When a defect pair of La substituting for Zr and N substituting for O (La_Zr–N_O) in zircon-type ZrSiO₄ (charge +1, spin 1/2, about C1 symmetry, nucleus: Zr with 8 O at 2.08 to 2.33 Å, 4.25 Å from the atom with the most spin) is calculated with hybrid DFT (HSE06) (remark: a lower, rearranged state exists; the isotropic part is numerically unsure by about 3 MHz; the isotropic part lacks core polarization), the isotropic ⁹¹Zr hyperfine coupling a is -11.1 MHz.
We ran RPBE//r2SCAN+rVV10 on the reaction In(tfac)* + F* + Htfac(g) → In(tfac)2* + HF(g) (tfac = trifluoroacetylacetonate) at a top In atom (originally bonded to 6 F) on InF₃ (011̄2) (simulation cell with a 1.17 nm² cross-section parallel to the surface) (remark: not checked against measurements; a state may be metastable) and found that its reaction energy of the ligand's uptake is 1.42 eV.
When the decomposition of surface-bound CH₃CH₂I to surface-bound CH₃CHI and H on Mo(110) with 3.6 coadsorbed PF₃ per nm² (1.12 nm² of surface per periodic cell) is calculated with harmonic transition-state theory on RPBE//rev-vdW-DF2 (remark: the path may rise further; only an estimate, as no saddle converged; further bonds break past the saddle), the log10 of the forward rate constant in s⁻¹ (200 °C) is -1.2, the log10 of the forward rate constant in s⁻¹ (300 °C) is 1.5 and the log10 of the forward rate constant in s⁻¹ (400 °C) is 3.4.
We ran DFT (r2SCAN) on a defect pair of O substituting for S and W substituting for Mo (O_S–W_Mo) in 2H-MoS₂ (P6₃/mmc) (2H polytype, at the measured lattice, charge 0, atom: O with 1 W at 2.05 Å and 2 Mo at 2.08 Å, part of the defect) and found that its Bader charge of O (ground state) is -1.05 e.
When the reaction Al-O-H* + SiH(NMe2)3 → Al-O-SiH(NMe2)2* + HNMe2 (next cycle's ligand exchange; following O-H* + AlMe3 → O-AlMe2* + CH4 and then O-AlMe2* + H2O → O-AlMe(OH)* + CH4 and then O-AlMe(OH)* + H2O → O-Al(OH)2* + CH4; the grafted Al is bonded to one O and one OH of the surface) on α-cristobalite SiO2(101) with 4.9 single silanols per nm² (1.63 nm² cell) is calculated with r2SCAN+rVV10 (remark: the saddle covers only part of the step; the starting surface has a lower form), the lower bound on the transition state's imaginary frequency is 353 cm-1.
We ran hybrid DFT (HSE06) on Pt substituting for Ti (Pt_Ti) in tetragonal SrTiO₃ (charge +1, spin 1/2, about C1 symmetry, nucleus: O with 1 Pt at 1.93 Å, 1 Ti at 2.07 Å and 2 Sr at 2.65 to 2.68 Å, 1.93 Å from the atom with the most spin) (remark: some of the distortion may be the host's own) and found that its isotropic ¹⁷O hyperfine coupling a is -11.5 MHz, its axial ¹⁷O hyperfine coupling b (A∥ = a + 2b) is -23.9 MHz, its quadrupole coupling eQVzz/h of ¹⁷O is -6.92 MHz, its field-gradient asymmetry η is 0.67, its net spin on the atom (in its Voronoi cell) is 0.145 electrons and its net s spin on the atom (in its PAW sphere) is 0.002 electrons.
When Rh substituting for Li (Rh_Li) in ferroelectric LiNbO₃ (R3c) is calculated with r2SCAN with HSE06 band edges (remark: a further charge may be stable), the highest stable charge is 5 e and the lowest stable charge is -2 e.
We ran DFT (r2SCAN) on Al on Y's site next to N on O's site in cubic Y2O3 (Ia-3) (charge +3, C1 symmetry, atom: the defect's N, with 2 O, 1 Al and 2 Y as neighbours) and found that its single-atom (Einstein) wavenumber (stiffest axis, with all other atoms held) is 752 cm-1, its single-atom (Einstein) wavenumber (middle axis, with all other atoms held) is 529 cm-1 and its single-atom (Einstein) wavenumber (softest axis, with all other atoms held) is 473 cm-1.
We ran BEEF-vdW on rev-vdW-DF2 geometries on an ordered monolayer of the sulfonic acid C12H26O3S (R-SO3H → RSO3* + H*, R = dodecyl, H* on a surface anion) on bare hexagonal La2O3(0001) (remark: this kind of calculation missed its lab check; at one density or more, includes a rearrangement of the surface) and found that its packing density with the lowest energy per molecule (out of 2.99, 3.74 and 4.99) is 3.74 molecules/nm².
We ran rev-vdW-DF2 on Si₃H₈/RhSi(011) (MnP-type, b < a < c setting, Si-terminated) with 8.8 Cl/nm² preadsorbed (1.58 nm² of surface per periodic cell) (remark: this method missed its lab check on clean surfaces) and found that its adsorption energy (negative if bound) is -0.69 eV.
When the reaction Ru(CH2CHCH2)2(cod)* → Ru(CH2CHCH2)(CH2CCH2)(cod)* + H* on Ru(0001) precovered with 10.1 H per nm² (1.59 nm² cell, cod: 1,5-cyclooctadiene) is calculated with optB88-vdW//rev-vdW-DF2 (remark: the same calculation in rev-vdW-DF2 missed its lab check on clean surfaces' barriers; the search may have missed a lower arrangement of the layer; any barrier to entering the layer is left out), the energy of the transition state relative to the gas-phase reactant is -0.34 eV.
When Mo migration by the vacancy mechanism in ScAl (Pm-3m) (starting from Mo on Sc's site and a vacancy of Sc, whose lowest pair has Mo moved to Al's site) is calculated with RPBE on r2SCAN geometries (remark: not checked against measurements; the host rearranges differently round the pair and the lone vacancy), the solute-vacancy binding energy (positive if they attract) is 0.63 eV.